DFT results

According to DFT (PBEsol), the neutral H vacancy (1-fold site) in Cs2CaH4 (I4/mmm, tetragonal) (supercell of 35 atoms) has a calculated widest DOS gap near the Fermi level EF of 2.231 eV and a calculated gap between the highest occupied and lowest unoccupied levels of 0.362 eV.

At the HSE06 hybrid DFT level, Sc2ZnO4 (R3m) shows a calculated widest DOS gap near the Fermi level EF of 5.232 eV and a calculated gap between the highest occupied and lowest unoccupied levels of 5.232 eV.

At the HSE06 hybrid DFT level, CsCrSe2 (R-3m, rhombohedral) shows a calculated widest DOS gap near the Fermi level EF of 1.753 eV, a calculated gap between the highest occupied and lowest unoccupied levels of 1.753 eV and a maximum local spin moment of 3.252 Bohr magnetons.

At the ωB97X level, a Pb dopant on a Tl site in Tl2ZrBr6 (C2/m, monoclinic) (site fraction 1/8) (remark: doubtful) shows a calculated widest DOS gap near the Fermi level EF of 5.401 eV and a calculated gap between the highest occupied and lowest unoccupied levels of 5.401 eV.